1. Co<sub>2</sub>GeWO<sub>7</sub> (Cm), at the lattice parameters of Co<sub>2</sub>SnWO<sub>7</sub>: DFT-PBEsol average nearest-neighbor distance ⟨d<sub>NN</sub>⟩ 1.825 Å, average distance from the Ge site to its 5 nearest neighbors 1.980 Å
2. ZrHf<sub>2</sub>O<sub>6</sub> (P-3m1): DFT-PBE m<sub>h</sub>* (harmonic average over directions) 0.720 m_e
3. Bi<sub>4</sub>MnHfCa<sub>2</sub> (P-4m2): SevenNet-0 (machine-learned potential) elastic constant C<sub>44</sub> 10.88 GPa
4. TiMoS<sub>4</sub> (P-3m1): DFT (LDA) enthalpy of formation -1.19 eV atom⁻¹
5. AuNaO (Cmme): DFT-PBEsol (remark: doubtful) m<sub>h</sub>* (harmonic average over directions) 1.480 m_e
6. GaCoNa<sub>2</sub>O<sub>4</sub> (P-3m1), at 20 GPa: DFT-PBE unit cell dimension a 2.874 Å, c-axis lattice parameter 10.14 Å, crystal density 5.463 g cm⁻³, average nearest-neighbor distance ⟨d<sub>NN</sub>⟩ 2.021 Å, shortest Co nearest-neighbour distance 1.916 Å, longest Co–neighbour distance in the first coordination sphere 1.916 Å
7. Ti<sub>2</sub>N<sub>2</sub>O (Cmc2<sub>1</sub>), +2% axial strain in the [100] direction: DFT-PBEsol total energy per atom referenced to zero strain 2.163 meV/atom, applied uniaxial stress (σ > 0 for tension) 2.203 GPa
8. zirconium nitride (ZrN) (P6<sub>3</sub>/mmc), (11-20) plane strained biaxially by -1.5%, remaining dimensions unchanged: PET-MAD-S 1.6 (machine-learned potential) lowest optical-branch frequency at the BZ center (negative for an imaginary mode) 179.4 cm-1